DFT results

With DD-r2SCAN, we obtain for a nearest-neighbor H_i–Zn_Al pair in sapphire (Al2O3) (lowest-energy configuration for each charge state) (remark: not checked against measurements) a relaxation volume in charge state 0 of 7.1 Å³, a formation energy sensitivity to equibiaxial tensile strain in the (001) plane for the defect with charge 0, ∂E_form/∂ε of -210 meV/%, a rate of change of the formation energy with uniaxial-stress tensile strain along [100], q = 0, lowest value over orientations of -114 meV/% and a maximum ∂E_form/∂ε over orientations, uniaxial tension along [100] with lateral relaxation, charge state 0 of -50 meV/%.